[r²SCAN+rVV10] amorphous HfO2 surface with F at an areal density of 6.7 atoms/nm², O atom (in CHO2; bonded to C, and to Hf of the surface; one of 2 alike) of reacted HCOOH (split into CHO2 (on Hf) and H (on O)), at a coverage of 0.84/nm² (remark: one small patch, and a learned potential made the glass; the surface is metastable, as it has a lower form; other products may be lower): O-C bond distance = 1.25 Å, d(O–Hf_surf) = 2.63 Å, vertical distance above the highest heavy atom of the adsorbate-free surface = -2.1 Å
[r²SCAN+rVV10] α-cristobalite SiO2(101) surface with 4.9 single silanol groups per nm², O atom (in C5O5W; bonded to C; 4.8 Å above the adsorbate-free surface's top heavy atom) of the adsorbed product of the step W(CO)6 → W(CO)5* + CO, at a coverage of 0.61/nm² (remark: the product may have lower forms): O-C bond distance = 1.15 Å
[r²SCAN+rVV10] bare zinc-blende ZnS(110), O atom (bonded to C, and to Zn of the surface; accepting an H bond from O) of intact adsorbed acetylacetone (enol), at a coverage of 0.82/nm²: O-C bond distance = 1.27 Å, d(O–Zn_surf) = 2.13 Å, r(H···A) as hydrogen-bond acceptor from O–H = 1.59 Å, vertical distance above the highest heavy atom of the adsorbate-free surface = 1.3 Å
[r²SCAN+rVV10] clean, symmetrically dimerized (2×1) diamond(100) surface, O atom (in CH3O; bonded to C, and to C of the surface) of reacted MeOH (split into CH3O (on C) and H (on C)), at a coverage of 0.99/nm² (remark: other products may be lower): O-C bond distance = 1.42 Å, d(O–C_surf) = 1.39 Å, vertical distance above the highest heavy atom of the adsorbate-free surface = 1.4 Å
[r²SCAN+rVV10] uncovered (111) face of aluminum, O atom (bonded to C and Al, and to Al of the surface) of intact adsorbed AlMe2(OiPr), at a coverage of 0.91/nm²: O-C bond distance = 1.46 Å, O-Al bond distance = 1.85 Å, d(O–Al_surf) = 1.87 Å, vertical distance above the highest heavy atom of the adsorbate-free surface = 2.3 Å
[r²SCAN+rVV10] bare Ti(0001), O atom (in C5HF4O2; bonded to C, and to 3 Ti of the surface; one of 2 alike) of reacted hexafluoroacetylacetone (enol) (split into C5HF4O2 (on Ti), 2 × F (on Ti) and H (on Ti)), coverage 0.84 per nm² (remark: other products may be lower): O-C bond distance = 1.38 Å, smallest r(O–Ti) to a substrate atom = 2.05 Å, longest O–Ti bond length to the surface = 2.17 Å, vertical distance above the highest heavy atom of the adsorbate-free surface = 1.3 Å
[PBEsol at r²SCAN's lattice] 4H-SiC (P6_3mc, hexagonal), Be_Si-O_i complex, 4H structure, net charge -1, Cs-symmetric geometry: d(O–C) at the defect = 1.360 Å, d(Be–O) at the defect = 1.758 Å
[r²SCAN+rVV10] hydroxylated (-111) surface of monoclinic ZrO2 with 4.5 bridging OH groups per nm², O atom (bonded to C; accepting an H bond from O) of intact adsorbed RuCpEt(CO)2, at a coverage of 0.75/nm²: O-C bond distance = 1.16 Å, r(H···A) as hydrogen-bond acceptor from O–H = 1.92 Å, vertical distance above the highest heavy atom of the adsorbate-free surface = 1.0 Å
[r²SCAN+rVV10] hydroxylated wurtzite ZnO(10-10) bearing terminal OH, bridging OH and H2O at 3.0, 3.0 and 3.0 per nm² respectively, O atom (in CHO2; bonded to C; accepting 2 H bonds from O) of reacted HCOOH (split into CHO2 (on Zn) and H (on O)), at a coverage of 0.75/nm² (remark: other products may be lower): O-C bond distance = 1.25 Å, d_min(H···A) for H-bonds accepted from O = 1.62 Å, vertical distance above the highest heavy atom of the adsorbate-free surface = 0.8 Å
[r²SCAN+rVV10] uncovered (110) face of molybdenum, O atom (bonded to C and Ti) of intact adsorbed Ti(OiPr)4, at a coverage of 0.65/nm²: O-C bond distance = 1.41 Å, O-Ti bond distance = 1.82 Å, vertical distance above the highest heavy atom of the adsorbate-free surface = 4.3 Å
[r²SCAN+rVV10] bare Cu(111), O atom (in CO; bonded to C; one of 2 alike) of the adsorbed product of the step W(CO)5* → W(CO)4* + CO* (earlier: W(CO)6 dissociates at its bond to CO), coverage 1.14 per nm² (remark: the product may have lower forms): O-C bond distance = 1.16 Å, vertical distance above the highest heavy atom of the adsorbate-free surface = 2.6 Å
[r²SCAN+rVV10] uncovered (111) face of iridium, O atom (in CO; bonded to C) of reacted Co(CO)3(NO) (split into C2CoNO3 (on Ir) and CO (on Ir)), at a coverage of 0.98/nm² (remark: other products may be lower): O-C bond distance = 1.15 Å, vertical distance above the highest heavy atom of the adsorbate-free surface = 3.2 Å